Within BEEF-vdW, Ru replacing Cu in orthorhombic SrCuO2 (1 out of 8) is found to have an electronic density of states near the Fermi level (within about 0.4 eV) of 0.254 states/eV per atom and a maximum local spin moment of 2.091 Bohr magnetons.